Simulation summary

C₂H₁₀Ce₂F₁₀N₂ (C2/c); DFT-HSE06; theoretical smallest direct gap 4.24 eV; theoretical Eg (with SOC) 4.12 eV; theoretical smallest direct gap including spin–orbit coupling (SOC) 4.12 eV
Li₂AlVO₄ (P1̄); r2SCAN+U; formation energy per atom -2.7 eV atom⁻¹
RbCuHfSe₂S (Cmcm); DFT-r2SCAN; electron effective mass along the a axis 0.23 m₀; conduction-band effective mass along c 3.5 m₀; effective mass of electrons along the crystallographic b axis 7.5 m₀
Sc₃ZrAl₄ (Pmma); DFT-r2SCAN; electric field gradient (EFG) Vzz at zirconium nuclei 2.28 ×10²¹ V/m²; (Vxx − Vyy)/Vzz at the Zr site 0.34; magnitude of the Zr quadrupole coupling constant 9.70 MHz; Zr NQR frequency ν_NQR (highest line) 2.85 MHz